[DFT (r2SCAN)] Ca2PdGa3 (Cm): magnetic moment per atom = 0.0 μB per atom